1. Tb$_{3}$GaO$_{6}$ [Cmc2$_{1}$, No. 36]: DD-r2SCANH (remark: 4f levels left out) excess of the least direct gap over the band gap by DD-r2SCANH 0.14 eV